Crystal  Symmetry  Theory  Remark  Result
Pb$_5$S$_2$I$_6$  C2/m  rev-vdW-DF2  -  formation energy -0.62 eV/atom
BaNd2CuO5  P4/mbm  RPBE  4f levels left out  theoretical band gap 0.97 eV